Computed values

When HfZr3V4C6N2 (Pm, no. 6) is calculated with DFT-r2SCAN, the average distance d_avg from Hf to the 6 nearest atoms is 2.245 Å and the average distance d_avg from Zr to the 6 nearest atoms is 2.270 Å.
When HfZr4BN4 (Cm, no. 8) is calculated with DFT-r2SCAN, the average distance d_avg from Hf to the 6 nearest atoms is 2.293 Å and the average distance d_avg from Zr to the 6 nearest atoms is 2.323 Å.
When HfSn2S5Se (Cm, no. 8) is calculated with HSE06+D3, the average distance d_avg from Hf to the 6 nearest atoms is 2.551 Å and the average distance d_avg from Sn to the 6 nearest atoms is 2.591 Å.
When PbHf3O7 (P21/m) is calculated with DFT-r2SCAN, the average distance d_avg from Hf to the 6 nearest atoms is 2.090 Å.